DFT results

Si–N bond cleavage in Si(NH₂)₃-NHSiH₃ (silicon nitride cluster model) via acid hydrolysis with aqueous H₃O⁺ (associative attack at 1 molar etchant, with 3 more water molecules included explicitly) was studied in PBE0-D3(BJ)/SMD//B3LYP-D4 (remark: this method missed its lab check), where its Gibbs energy of the seventh transition state relative to the separated reactants (Si-N breaks, 25 °C) equals -49.5 kJ/mol and its ΔGPC relative to isolated reactants (T = 25 °C) equals -113.7 kJ/mol.